formula & symmetry & functional & result \\
\hline
Cs2ThCl4F2 & C2/m & r²SCAN+rVV10 & per-atom electron population of the occupied Cl(3p) states 5.5; normalized first moment of the occupied Cl 3p projected density of states about the VBM -0.71 eV; per-atom electron population of the occupied F(2p) states 5.4; normalized first moment of the occupied F 2p projected density of states about the VBM -2.61 eV \\
Sc2Rh4GeSi & Amm2 & r²SCAN & per-atom electron population of the occupied Sc(3d) states 1.8; scandium 3d band centre (filled states only, Fermi level at zero) -2.41 eV; per-atom electron population of the occupied Rh(4d) states 8.4; rhodium 4d band centre (filled states only, Fermi level at zero) -2.76 eV; per-atom electron population of the occupied Ge(4s) states 1.4; germanium 4s band centre (filled states only, Fermi level at zero) -9.53 eV \\